Simulation summary

1. GaN–a-Sc₀.₆Ga₀.₄O₁.₅ interface: r2SCAN with hybrid band edges (remark: a learned potential made the glass; this method failed a lab check: barrier for electrons) electron barrier 1.284 eV